First-principles data

Formula; Case; Theory; Remark; Result
α-cristobalite SiO2(101) surface with 2.4 trimethylsiloxy groups/nm² and 2.4 OH/nm²; etch step (*O)Si(CH3)3 + HCl(g) → (*O)SiCl(CH3)2 + CH4(g) (HCl replacing CH3), cell area 1.63 nm²; ωB97M-V//r2SCAN+rVV10; not checked against measurements; "pre-reaction adsorption energy, negative for a bound state -0.45 eV; ΔE (separated reactants → separated products) -1.25 eV; ΔE_rxn (separated reactants → adsorbed products, before desorption) -1.43 eV; desorption energy of the product molecule 0.19 eV"
H-terminated Si(100)-(2×1), one H per dimer atom; "etch step H2O2(g) → H2O (near the surface, with no covalent bond to it) + O (on its neighbour Si and the site's own Si), with the surface's Si-Si (the named bond) parted (the first reaction of H2O2 near the Si-Si back bond of (*Si)2SiF2; once the site has reacted with 1 HF), cell area 1.18 nm²"; HSE06-D3(BJ)//r2SCAN+rVV10; not checked against measurements; "pre-reaction adsorption energy, negative for a bound state -0.27 eV; energy of the product relative to the separated reactants -5.44 eV"
Si0.5Ge0.5(100)-(2×1), with one H on each dimer atom; etch step H2O2(g) → H2O (near the surface, with no covalent bond to it) + O (on the site's own Ge and its neighbour Si), with the surface's Ge-Si (the named bond) parted (the first reaction of H2O2 near the Ge-Si dimer bond of (*Si)2(*SiH)GeH), bonded neighbors of one Si in the initial state: H (1.49 Å), Ge (2.38 Å), Ge (2.39 Å), Ge (2.44 Å), lateral cell area 1.22 nm²; r2SCAN+rVV10; "not checked against measurements; one random arrangement of the alloy"; "pre-reaction adsorption energy, negative for a bound state -0.26 eV; energy of the product relative to the separated reactants -4.75 eV"
bare Ge(001)-2×1 surface; reaction SiH3CH3(g) → SiH2CH3* + H* (dissociative adsorption) at neighbouring atoms of two dimers in one row (bare Ge and bare Ge), surface supercell of 2.56 nm²; HSE06-D3(BJ)//r2SCAN+rVV10; not checked against measurements; "adsorption energy prior to reaction, negative for binding -0.58 eV; E(product) − E(separated reactants) -1.50 eV"
β-Si3N4(0001) with 6.0 NH2 and 6.0 NH per nm²; "reaction N-Ta(NtBu)(NEt2)2* + NH3 → N-Ta(NtBu)(NH2)(NEt2)* + HNEt2 (co-reactant's ligand exchange; following N-H* + Ta(NtBu)(NEt2)3 → N-Ta(NtBu)(NEt2)2* + HNEt2; the grafted Ta is bonded to one NH of the surface), 1.50 nm² cell"; r2SCAN+rVV10; not checked against measurements; "adsorption energy prior to reaction, negative for binding -0.58 eV; energy of the separated products relative to the separated reactants 0.19 eV; energy of reaction from isolated reactants to isolated products, at the best site identified 0.14 eV; ΔE_rxn from the separated reactants to the adsorbed products, prior to desorption 0.08 eV; desorption energy E_des (gaseous product) 0.11 eV"
hydroxylated HfO2 (monoclinic) (-111), 2.3 terminal + 2.3 bridging OH/nm^2; reaction O-H* + Hf(NEt2)4 → O-Hf(NEt2)3* + HNEt2 (first ligand exchange), surface supercell of 1.31 nm²; HSE06-D3(BJ)//r2SCAN+rVV10; not checked against measurements; "adsorption energy prior to reaction, negative for binding -2.31 eV; energy of the separated products relative to the separated reactants -2.84 eV; energy of reaction from isolated reactants to isolated products, at the best site identified -3.21 eV; ΔE_rxn from the separated reactants to the adsorbed products, prior to desorption -2.50 eV"
H-precovered Si(001)-(2×1), reaction site excepted, with one C atom in the subsurface directly under the site; reaction SiH2Cl2(g) → SiH2Cl* + Cl* (dissociative adsorption) at the two atoms of one dimer (bare Si and bare Si), surface supercell of 2.36 nm²; HSE06-D3(BJ)//r2SCAN+rVV10 with a ωB97M-V cluster correction; not checked against measurements; "adsorption energy prior to reaction, negative for binding -0.60 eV; E(product) − E(separated reactants) -2.59 eV"